First-principles data

r²SCAN predicts that Ti substituting for Sc in ScVBr6 (space group P-31m) (1 in 6) (remark: doubtful: it includes the strain energy of another functional's geometry) has a substitution energy of 1.38 eV.